DFT results

crystal	space group	experimental value	theory	computed band gap [eV]
RhZn16Sn15As24N8	P1	-	r2SCAN	0.00
triclinic Mg4Ti5OsO16	P1	-	HSE06	2.00
monoclinic BiTeS	C2/m	-	HSE06	0.08
orthorhombic Gd2TeO6	P2_12_12_1	-	HSE06	5.10
tetragonal Ca24AuHf3O32	P4/mmm	-	r2SCAN	1.12
trigonal Sr4Ta2O9	P-3c1	Sr4Ta2O9 (cubic): band gap 4.81 eV (powder)	DD-r2SCANH with spin-orbit coupling	7.09
tetragonal K2HgSnS4	I-42m	-	HSE06	2.96
Ni11Ge2Te4	P4mm	-	r2SCAN+rVV10	0.00
monoclinic LaSbO	C2/m	-	HSE06	0.00
cubic K3AsS3	P2_13	-	HSE06	3.57
hexagonal GaTi3N2	P6_3/mmc	-	PBEsol	0.00
orthorhombic ordered W0.5Mo0.5O2	Cmmm	-	r2SCAN+U	0.43